WNbS₂TeSe [#6]
functional: hybrid DFT (HSE06)
remark: doubtful: it includes the strain energy of another functional's geometry
mixing energy relative to WNbS₂Se₂ and WNbS₂Te₂ in the R3m structure: -7.634 meV atom⁻¹